Computed values

According to r2SCAN+rVV10, LiZn2InTe4 (I-42m) has an energy separation between the two highest valence bands of 0.00 eV.

At the r2SCAN meta-GGA level, Ni2NbSb (P6_3/mmc) shows a heat of formation of -0.25 eV atom⁻¹.